single gas-phase pair of neutral Ni and Nb atoms, lowest-lying state found, taken as positive with the positive pole at Nb | scalar-relativistic r²SCAN | dipole moment at R = 0.6 Å 4.27 D | dipole moment at R = 0.7 Å 3.37 D | dipole moment at R = 0.8 Å 3.74 D | dipole moment at R = 0.9 Å 3.78 D | dipole moment at R = 1 Å 3.51 D | dipole moment at R = 1.1 Å 3.63 D
gaseous WO3 | ωB97X-D3(BJ) | permanent dipole moment 5.79 D
gaseous Ti(N(CH3)2)I3 | ωB97X-D3(BJ) | permanent dipole moment 4.19 D
single gas-phase pair of neutral F and Ta atoms, lowest-lying state found, taken as positive with the positive pole at Ta | scalar-relativistic r²SCAN | dipole moment at R = 0.2 Å -2.64 D | dipole moment at R = 0.25 Å -3.52 D | dipole moment at R = 0.3 Å -3.16 D | dipole moment at R = 0.35 Å 0.43 D | dipole moment at R = 0.4 Å 1.27 D | dipole moment at R = 0.45 Å 1.42 D
single gas-phase pair of neutral Rh and Cd atoms, lowest-lying state found, taken as positive with the positive pole at Cd | scalar-relativistic r²SCAN | dipole moment at R = 0.35 Å 0.28 D | dipole moment at R = 0.4 Å -1.47 D | dipole moment at R = 0.45 Å -1.43 D | dipole moment at R = 0.5 Å -1.97 D | dipole moment at R = 0.6 Å -1.43 D | dipole moment at R = 0.7 Å -1.14 D
single gas-phase pair of neutral Be and Tc atoms, lowest-lying state found, taken as positive with the positive pole at Tc | scalar-relativistic r²SCAN | dipole moment at R = 0.35 Å 1.76 D | dipole moment at R = 0.4 Å 2.01 D | dipole moment at R = 0.45 Å 2.31 D | dipole moment at R = 0.5 Å 2.61 D | dipole moment at R = 0.6 Å 3.09 D | dipole moment at R = 0.7 Å 3.33 D
gaseous ScH2(NH2), name: amidodihydridoscandium | ωB97M-V without VV10//ωB97X-D3(BJ) | total dipole moment 2.11 D
gaseous Ru(PhEt)(C4H6), C4H6: butadiene, PhEt: ethylbenzene | PBE0-D3(BJ) | total dipole moment 2.20 D | highest occupied molecular orbital (HOMO) energy -5.36 eV | computed energy difference between the LUMO and the HOMO 5.12 eV | zero-point correction 649.6 kJ mol⁻¹ | entropy at 298 K and standard pressure 456 J/(mol K) | harmonic IR peak position of the most intense band 3124 cm^-1